Simulation summary

Crystal, Symmetry, System, Method, Ionization energy [eV]
GaMoO4, I4_1md, "(110) surface plane, top layer half a layer of O, then half a layer of O, GaMo, 2 O, 2 O and GaMo, from the bulk band edges", r²SCAN+U, 7.58
Rb3W2Cl9, P63/mmc, "(10-11) surface, ending in Cl over Rb, from the bulk band edges", HSE06, 5.34